Simulation summary

## melt-quenched amorphous InGaZnO4 (quench rate 270 K/ps), Zn atom (neighbours O at 1.93, 2.10 and 2.13 Å; H at 1.62 Å; nearest metal Zn at 2.87 Å; 1.62 Å from the defect) at an O vacancy holding two H (charge +2; as one H on metal and a hydroxyl; the missing O was bonded to 3 Zn; nearest metals Zn at 1.8 Å, Zn at 2.2 Å, Zn at 2.5 Å, Zn at 3.2 Å and In at 3.7 Å)
r2SCAN ΔSCF results
remark: not checked against measurements; a learned potential made the glass; without the cell's charged background, about 0.2 eV higher per unit of positive charge
core-level Zn 2p binding-energy shift (relative to its element's mean in the defect-free film): 0.82 eV